{"formula": "Ga2AlPSb2", "sg": "P3m1", "xc": "GGA-PBEsol", "remark": "without LO-TO splitting", "top optical phonon [cm⁻¹]": 344}